DFT results

Q: What does HSE03 give for Ir2Co4AlGa5 (I4/mmm) (remark: doubtful)?
A: The energy of mixing from IrCo2Al3 and IrCo2Ga3 in the P4/mmm structure is 12.96 meV/atom.